At the GGA-PBE level, the (0 1 0) Ge1 Sc2 Se1 Te3 surface [#44] (8.8 Å film) shows a CBM depth below vacuum of 4.08 eV.
At the GFN1-xTB (tight binding) level, InAlP2 [Cm] shows a cell volume per atom of 23.8 A^3/atom.
According to GGA-PBEsol, Pd3 Sb4 [#12] has an avg. distance from Pd to its 8 NNs of 2.808 angstrom.
According to PBE+D3(BJ), a sheet of Hf3S5Se [R3] (3 layers) has an electron effective mass m* of 0.42 m_e.
At the PET-OMat-S (machine-learned potential) level, the (0 0 1) Ge1 Si1 W1 surface [#63] (6.9 Å film) shows a γ_surf of 1.70 J/m2.
At the GGA-PBEsol level, the (0 0 1) Al12 W1 surface [#204] (7.5 Å film) (remark: doubtful: the k-mesh, or the interpolation on it, may be too coarse) shows a density of states N(E) averaged over approximately EF ± 0.2 eV of 0.391 states/eV per atom.
Experiment gives bulk Cs2SnCl6 (vacancy-ordered double perovskite, Fm-3m) a band gap of 3.9 eV. At the HSE06@PBE level, the (111) surface of vacancy-ordered double perovskite Cs2SnCl6 [Fm-3m] (11.9 Å film) shows a calculated Eg of 4.18 eV.
According to r2SCAN+D3(BJ)-ATM, In substituting for Ge (site 1 of 5) in Ge5SiN8 [Pm] (1 in 10) has a substitution energy E_sub of 3.01 eV.